Calculated properties

reaction Ir(EtCp)(chd)* → Ir(cyclo[CH2CHCHCHCHCH])(EtCp)* + H* on Ir(211), chd: 1,3-cyclohexadiene by harmonic transition-state theory on optB88-vdW//rev-vdW-DF2 (remark: the same calculation in rev-vdW-DF2 missed its lab check on barriers; an adsorbate's ring lies on the surface, and has nearly left its metal; DFT didn't follow the whole path) => log10 of the rate constant of the forward reaction in s⁻¹ at 200 °C 11.5, log10 of the rate constant of the forward reaction in s⁻¹ at 300 °C 11.8, log10 of the rate constant of the forward reaction in s⁻¹ at 400 °C 11.9, log10 of the reverse rate constant in s⁻¹ at 300 °C, per site at unit coverages 0.5
GaAs (gallium arsenide) in F-43m, no. 216, substitutional B on the Ga site at the As-core 90° Shockley partial, Burgers vector 1/6⟨112⟩, line along ⟨110⟩, glide plane (111), core structure: glide set, with the double-period reconstruction, one defect per 16.0 Å of line by r2SCAN meta-GGA => distance between B and its closest neighboring atom at the core, charge 0 2.11 Å, net atomic charge of B at the dislocation core from Löwdin population analysis, charge state 0 -0.41 e, separation between the most favourable binding site and the centre of the dislocation core in charge state 0 4.3 Å, excess Voronoi volume, in the undecorated dislocation core, of the lowest-energy site for defect charge 0 -3.6 %
layer of (001)-oriented m-HfO₂ with an amorphous SiO₂ underlayer, O atom (bonded to 4 Hf at 2.12 to 2.31 Å; 2.5 Å from the defect's centre; 5.2 Å into the monoclinic HfO2 from the interface) at an O vacancy (charge 0; 5.9 Å into the monoclinic HfO2 from the interface) in a stack by PBEsol ΔSCF on HSE06 geometries (remark: atoms' shifts narrowly missed their lab check; one small model of the interface) => O 1s core-electron binding energy (CEBE) minus its mean inside the monoclinic HfO₂ without the defect 0.40 eV, frozen-orbital (initial-state) contribution to the O 1s BE shift relative to the mean line of the defect-free monoclinic HfO₂ interior 0.48 eV, final-state contribution to the O 1s core-level shift relative to the average line inside defect-free monoclinic HfO₂ -0.08 eV
LaCl₃ (10-10) surface, reaction La* + PEt3(g) → La(PEt3)* at a top La atom (originally bonded to 8 Cl), in-plane supercell area: 1.96 nm2 by HSE06-D3(BJ)//r2SCAN+rVV10 (remark: not checked against measurements) => energy of reaction for ligand uptake -1.52 eV
diamond cubic Si in Fd-3m, Bi on Si's site next to interstitial Si, net spin 0 μB at charge +1 and 1 μB at charge 0, in a metastable form at charge 0 by HISS (remark: such values missed their lab check) => spectral width of the emission at T = 0 K (e⁻ capture, initial q = +1) 0.09 eV, emission linewidth at 0 K for hole capture by the 0 charge state 0.09 eV
the aqueous equilibrium [Y(SO4)(H2O)7]⁺ ⇌ [Y(SO4)(OH)(H2O)6] + H⁺, ligand, in any protonation state: sulfate by ωB97M-V/C-PCM//B3LYP-D4 with no outer waters and a literature proton hydration energy (remark: the same calculation in ωB97M-V/SMD missed its lab check) => pKa value at 25 °C 4.7
gaseous InH3(PMe3), name: trihydrido(trimethylphosphine)indium by binary-encounter-Bethe (BEB) theory on G0W0 levels//ωB97X-D3(BJ) (remark: not checked against measurements) => electron energy at which the ionization cross section peaks 68 eV
gas-phase oxidative addition IrCp(CO) + Cl2 → IrCpCl2(CO) by ωB97X-D3(BJ) => entropy change of the reaction at 298 K and 1 bar -155.7 J/(mol K), ΔZPVE from reactants to products 8.0 kJ/mol
beta-Ga₂O₃ in C2/m, no. 12, pair made of a Ti substitutional on Ga and a Li substitutional on Ga (Ti(Ga)–Li(Ga)), charge +2, spin 3/2, on the Ga site with 4 O at a mean 1.84 Å and the Ga site with 6 O at a mean 2.00 Å, about Cs symmetry, nucleus: Li with 4 O at 1.84 to 1.93 Å, part of the defect, 1.93 Å from the atom with the most spin by DD-PBE0 on HSE06 geometries (remark: the ground state is unsure) => isotropic hyperfine constant a(⁷Li) -3.57 MHz, lithium-7 axial hyperfine parameter (A∥ − a_iso)/2 -0.74 MHz, nuclear quadrupole coupling constant of lithium-7 0.08 MHz, local spin population from Voronoi analysis -0.007 electrons
anatase TiO₂ supercell of 16 formula units with 1 In substituting for Ti and 1 F for O, lowest-energy ordering located, σ = 0, SG Pmm2, ideal anatase setting with a ≤ b, monodomain, 0 K, fixed strain by DFT-LDA (remark: the same calculation in r2SCAN+rVV10 missed its lab check) => differential permittivity along b averaged over fields from −1 to +1 MV/cm 63.0, ΔPb from 0 to 1 MV/cm (E ∥ b) 5.49 μC/cm², dielectric energy density at an applied field of 1 MV/cm in the b direction 2.61 J/cm³
Ag_6 cluster on α-cristobalite SiO₂(101) (2.4 OSiMe3/nm², 2.4 OH/nm²), energetically preferred flat adsorption geometry by r2SCAN+rVV10 (remark: a lower flat form between the capping groups may have been missed; the flat form isn't level) => d_min(Ag-Ag) in the cluster 2.65 Å, minimum distance to surface H atoms 2.46 Å, overall charge state of the cluster from Bader charge analysis 0.07 e, Σm_Hirshfeld over the cluster atoms (spin only) 0.0 μ_B, cluster adhesion energy referenced to the unrelaxed gas-phase cluster in its supported shape (positive means bound) 0.84 eV
fluorinated monoclinic ZrO₂(001) with 7.5 × 10¹⁴ bridging F atoms/cm², Si atom (in C3H9Si; bonded to 3 C, and to O of the surface) of reacted SiMe3Cl (split into C3H9Si (on O) and Cl (on Zr)), adsorbate coverage of 0.93 per nm² by r2SCAN+rVV10 (remark: other products may be lower) => length of the shortest silicon–carbon bond 1.86 Å, longest Si–C bond length 1.87 Å, Si–O bond length to the surface 1.72 Å, height along the surface normal, measured from the adsorbate-free slab's topmost heavy atom 1.6 Å
beta-N₄Si₃, pair made of a Si-on-N antisite and a B substitutional on Si (Si(N)–B(Si)), N site, CN = 3 (Si), d_avg = 1.73 Å, M = 0 μB (q = +2), 1 μB (q = +1) by HISS => configuration coordinate displacement ΔQ for the +2/+1 transition 2.86 amu^½ Å, maximum ionic displacement between the +2 and +1 charge states 0.33 Å
the reaction CHCHNH* → CHCHN* + H* on Al-terminated Ni2Al3(10-11) by harmonic transition-state theory on r2SCAN+rVV10//rev-vdW-DF2 (remark: the same calculation in rev-vdW-DF2 missed its lab check on barriers) => log10 of the rate constant of the forward reaction in s⁻¹ at 200 °C -3.3, log10 of the rate constant of the forward reaction in s⁻¹ at 300 °C -0.4, log10 of the rate constant of the forward reaction in s⁻¹ at 400 °C 1.7, log10 of the reverse rate constant in s⁻¹ at 300 °C, per site at unit coverages -1.6
bare Mo(110), band of the antisymmetric Mo-N stretch of N bonded to two C and two Mo (mixed with the skeletal bend at N bonded to two C and two Mo; one mode per cell) at the reacting site before the step NMe2* → NMe* + CH3* (earlier: NMe2 is adsorbed alone), 1.1 nm² cell by r2SCAN+rVV10 (remark: such values missed their lab check in r2SCAN+rVV10) => harmonic vibrational wavenumber ν̃ 397 1/cm, ν̃_harm with H replaced by ²H 359 1/cm
amorphous 1:4:1 indium-gallium-zinc oxide, In atom (bonded to 6 O; 3.93 Å from the defect) at an O vacancy holding one H (charge -1; as H on metal; the missing O was bonded to 2 Ga and 1 Zn; nearest metals Ga at 1.5 Å, Ga at 1.5 Å, Zn at 2.1 Å, Zn at 3.5 Å and Zn at 3.6 Å) by r2SCAN meta-GGA (remark: not checked against measurements; a learned potential made the glass; metals trap two of the electrons, and in HSE06 such forms are almost never as stable as charge +1; without the cell's charged background, about 0.2 eV higher per unit of positive charge; with the core hole its sign may differ) => In 1s binding energy shift in the initial-state approximation, relative to the In mean in the pristine film -0.42 eV, In 1s binding energy shift without final-state effects, relative to the same atom in the absence of the defect 0.01 eV